Computed values

[vdW-DF3-opt1] Zn2MgSe3 (I-4m2) (remark: doubtful: it includes the strain energy of another functional's geometry): enthalpy of formation = -0.86 eV atom⁻¹